- N dangling bond (backed by three Si) with S in place of the N near the interface of Si3N4 on Si(111), d_int = 5.1 Å (in a-Si3N4, from interface #1): HISS (remark: one site in one model; not checked against measurements) passivation reaction energy (negative if exothermic) exchanging atoms with orthorhombic S8 and N2 molecules (Fermi level at mid-gap of Si) 0.91 eV